Task: estimate the r²SCAN+rVV10 result for PdScSn (F-43m, #216).
Answer: volume 21.3 Å³/atom